Calculated properties

orthorhombic Ca3Cu4Ge4 [Immm, orthorhombic], face: (1 1 4) by r²SCAN+rVV10 -> surface energy of the most stable (114) termination 1.08 J m⁻²